gaseous IrCl3(OH), name: trichloro(hydroxo)iridium by binary-encounter-Bethe (BEB) theory on Hartree-Fock orbitals with an ωB97M-V threshold (remark: not checked against measurements; its ionization threshold is unsure) -> electron-impact ionization rate coefficient (Maxwellian electrons, kT = 2 eV) 1.9e-16 m³/s, electron-impact ionization rate coefficient (Maxwellian electrons, kT = 3 eV) 2e-15 m³/s